Computed values

| compound | space group | functional | electron band mass [m0] |
|---|---|---|---|
| LiYC | F-43m | HSE06 | 1.20 |